Pt2CuAl in I4/mmm, neutral Cu vacancy, 32-atom cell, from the pure elements by r2SCAN meta-GGA -> formation energy 0.69 eV
Hf2N2Ti in No. 12 by HSE06 hybrid DFT -> density of states within about 0.4 eV of the Fermi level 0.287 states/eV per atom